First-principles data

DFT-PBEsol gives Si3CSn2 (I-4m2) a mass density of 4.600 g/cm³, an average nearest-neighbor distance of 2.287 Å, a cell length a of 3.756 Å, a cell length c of 17.08 Å and an average distance from C to its 4 nearest neighbors of 2.063 Å. DFT-PBE gives NaLiAl2S4 (P3m1) (1 + 1 superlattice) a mass density of 2.002 g/cm³, an average nearest-neighbor distance of 2.278 Å, a cell length a of 3.839 Å, a cell length c of 13.79 Å, an average distance from Li to its 3 nearest neighbors of 2.341 Å and an average distance from Na to its 3 nearest neighbors of 2.563 Å.